Calculated properties

Task: estimate the HSE06 on r²SCAN geometries result for a Zn atom (bonded to 4 O; 2.55 Å from the defect) at interstitial H (charge -1; as a hydroxyl; nearest metals Zn at 2.5 Å, In at 2.5 Å, Zn at 2.6 Å, Zn at 2.6 Å and In at 2.7 Å) in amorphous In-Ga-Zn-O (In:Ga:Zn = 1:1:4) (remark: such values missed their lab check; a learned potential made the glass; it may ionize in a larger cell; metals trap two of the electrons, and in HSE06 such forms are almost never as stable as charge +1; includes a lasting rearrangement of the glass).
Answer: QCC C_Q for Zn-67 14.6 MHz

Q: What does HSE06 on r²SCAN geometries give for a Zn atom (bonded to 4 O; 3.45 Å from the defect) at an O vacancy (charge 0; the missing O was bonded to 1 Ga and 3 Zn; nearest metals Zn at 1.7 Å, Ga at 1.8 Å, Zn at 2.2 Å, Zn at 3.3 Å and Zn at 3.5 Å) in a-InGaZnO4 at a low density of 5.53 g/cm³ (remark: such values missed their lab check; a learned potential made the glass; the sign means little, as η is near 1)?
A: The QCC C_Q for Zn-67 is -27.1 MHz.

Q: What does DFT-r2SCAN give for a Zn atom (bonded to 3 O; to 4 O without the defect; 1.62 Å from the defect) at an O vacancy (charge 0; the missing O was bonded to 1 Ga and 2 Zn; nearest metals Ga at 1.6 Å, Zn at 1.6 Å, Zn at 2.8 Å, Zn at 3.0 Å and Zn at 3.3 Å) in amorphous In-Ga-Zn-O (In:Ga:Zn = 2:1:1) (remark: such values missed their lab check; a learned potential made the glass)?
A: The QCC C_Q for Zn-67 is 16.2 MHz and the electric-field-gradient (EFG) asymmetry η is 0.22.

Q: What does LAK on r²SCAN geometries give for a Zn atom (bonded to 4 O; 3.82 Å from the defect) at interstitial H (charge -1; as H on metal; nearest metals Zn at 1.7 Å, In at 1.9 Å, Zn at 2.6 Å, Zn at 2.8 Å and Zn at 3.2 Å) in amorphous In-Zn oxide (In:Zn = 1:3) (remark: such values missed their lab check; a learned potential made the glass; usually not the lowest form at this charge)?
A: The QCC C_Q for Zn-67 is 33.4 MHz.

Q: What does LAK on r²SCAN geometries give for a Zn atom (bonded to 4 O at 1.89 to 2.11 Å) in a-GaZnO (Ga:Zn = 1:1) (defect-free, quenched sample 2) (remark: such values missed their lab check; a learned potential made the glass)?
A: The QCC C_Q for Zn-67 is 19.7 MHz.

Task: estimate the DFT-r2SCAN result for a Zn atom (bonded to 4 O; to 5 O without the defect; 3.46 Å from the defect) at interstitial H (charge -1; as a hydroxyl; nearest metals In at 2.6 Å, In at 2.7 Å, In at 2.7 Å, Zn at 2.8 Å and Ga at 2.9 Å) in amorphous In-Ga-Zn-O (In:Ga:Zn = 5:1:6) (remark: such values missed their lab check; a learned potential made the glass; metals trap two of the electrons, and in HSE06 such forms are almost never as stable as charge +1; includes a lasting rearrangement of the glass).
Answer: QCC C_Q for Zn-67 24.0 MHz and electric-field-gradient (EFG) asymmetry η 0.86

Q: What does HSE06 on r²SCAN geometries give for a Zn atom (bonded to 4 O; 3.41 Å from the defect) at an O vacancy (charge +2; the missing O was bonded to 1 In and 2 Zn; nearest metals In at 2.1 Å, Zn at 2.3 Å, Zn at 3.0 Å, Ga at 3.3 Å and Zn at 3.4 Å) in amorphous In-Ga-Zn-O (In:Ga:Zn = 1:3:6) (remark: such values missed their lab check; a learned potential made the glass)?
A: The QCC C_Q for Zn-67 is 35.9 MHz.

Q: What does DFT-r2SCAN give for a Zn atom (bonded to 4 O; 3.46 Å from the defect) at an O vacancy (charge +2; the missing O was bonded to 2 Ga and 1 Zn; nearest metals Ga at 2.1 Å, Zn at 2.4 Å, Zn at 3.1 Å, Ga at 3.2 Å and Zn at 3.5 Å) in amorphous In-Ga-Zn oxide (In:Ga:Zn = 1:1:2) (remark: such values missed their lab check; a learned potential made the glass)?
A: The QCC C_Q for Zn-67 is 21.0 MHz and the electric-field-gradient (EFG) asymmetry η is 0.42.